{"compound": "clean cobalt (0001) surface", "system": "reaction Hf(NMe2)4 → C8H23HfN4* + H* (by C-H scission; Hf(NMe2)4 = tetrakis(dimethylamido)hafnium) at a full inhibitor layer of acetic acid (bound by AcOH → C2H3O2* + ½ H2; 6.8 per nm²), less one molecule per cell,, 1.47 nm² supercell, gas pressure 10 Pa", "method": "transition-state theory on rev-vdW-DF2//r2SCAN+rVV10", "remark": "not checked against measurements; a product has no bond to the surface, and might desorb; an unconfirmed saddle; with estimated vibrations", "log10 of the reverse rate constant in s⁻¹ at 250 °C": 7.1}
{"compound": "clean ruthenium (0001) surface", "system": "reaction CH3S* → CH3* + S* at a full inhibitor layer of methanethiol (bound by MeSH → CH3S* + ½ H2; 6.3 per nm²), 1.57 nm² supercell", "method": "transition-state theory on rev-vdW-DF2//r2SCAN+rVV10", "remark": "r2SCAN+rVV10 missed its lab check on layers' densities and losses; the products may lie far above their lowest places", "log10 of the reverse rate constant in s⁻¹ at 250 °C": 7.0}
{"compound": "clean TiN(100) surface", "system": "reaction Ru(tmm)(CO)3 → Ru(tmm)(CO)2* + CO* (Ru(tmm)(CO)3 = tricarbonyl(trimethylenemethane)ruthenium) at a full inhibitor layer of ethanol (bound by EtOH → C2H5O* + ½ H2; 6.7 per nm²), 1.78 nm² supercell, gas pressure 10 Pa", "method": "transition-state theory on optB88-vdW//r2SCAN+rVV10", "remark": "not checked against measurements; with estimated vibrations", "log10 of the reverse rate constant in s⁻¹ at 250 °C": 0.7}
{"compound": "AlN(0001), with NH2 on three in four of the top Al atoms and NH3 on the rest, carrying the product of N-H* + RuO4 → N-RuO3(OH)*", "system": "reaction RuO3(OH)* + H2 → (RuO3(OH)·H2)* (with its H-H bond parted), 1.00 nm² supercell, gas pressure 10 Pa", "method": "transition-state theory on HSE06-D3(BJ)//r2SCAN+rVV10", "remark": "not checked against measurements; a higher saddle may lie on the way; a structure isn't fully relaxed; the polar slab has an unscreened field; the reference surface relaxed to a lower form; the surface rearranged as it relaxed", "log10 of the reverse rate constant in s⁻¹ at 250 °C": -21.3}
{"compound": "bare Cu(111)", "system": "reaction Ta(NMe2)5 → C10H29N5Ta* + H* (by C-H scission; Ta(NMe2)5 = pentakis(dimethylamido)tantalum) at a full inhibitor layer of acetylacetone (enol) (bound by Hacac → C5H7O2* + ½ H2; 2.7 per nm²), less one molecule per cell,, 1.48 nm² cell, gas at 10 Pa", "method": "transition-state theory on r2SCAN+rVV10", "remark": "not checked against measurements; a product has no bond to the surface, and might desorb; an unconfirmed saddle; the inhibitors move aside, over an unknown barrier; with estimated vibrations", "log10 of the reverse rate constant in s⁻¹ at 250 °C": 11.5}
{"compound": "non-crystalline Si3N4 with 4.3 surface NH2 and 4.3 surface NH per square nanometer", "system": "reaction N-H* + PCl3 → N-PCl2* + HCl, 1.16 nm² supercell, gas pressure 10 Pa", "method": "transition-state theory on rev-vdW-DF2//r2SCAN+rVV10", "remark": "this method missed its lab check on sticking probabilities; its edge-sharing tetrahedra may be unusually reactive; one patch of a glass that a learned potential made; the adsorbed by-product has given its proton to another atom; the slab has a lower form", "log10 of the reverse rate constant in s⁻¹ at 250 °C": 0.0}
{"compound": "hydroxylated m-ZrO2(-111) with 4.5 bridging OH/nm²", "system": "reaction O-H* + Hf(NO3)4 → O-Hf(NO3)3* + HNO3, 1.33 nm² supercell, gas pressure 10 Pa", "method": "transition-state theory on rev-vdW-DF2//r2SCAN+rVV10", "remark": "this method missed its lab check on sticking probabilities; a higher saddle may lie on the way; a lower path may exist; the saddle may be that of another motion", "log10 of the reverse rate constant in s⁻¹ at 250 °C": 12.0, "log10 of the reactive sticking probability at 250 °C": 0.0}
{"compound": "clean tungsten (110) surface", "system": "reaction Hf(NMe2)4 → C8H23HfN4* + H* (by C-H scission; Hf(NMe2)4 = tetrakis(dimethylamido)hafnium) at a full inhibitor layer of butanal (bound by butanal → C4H7O* + ½ H2; 4.0 per nm²), 1.48 nm² supercell, gas pressure 10 Pa", "method": "transition-state theory on optB88-vdW//r2SCAN+rVV10", "remark": "not checked against measurements; a product has no bond to the surface, and might desorb; an unconfirmed saddle; with estimated vibrations", "log10 of the reverse rate constant in s⁻¹ at 250 °C": 5.3}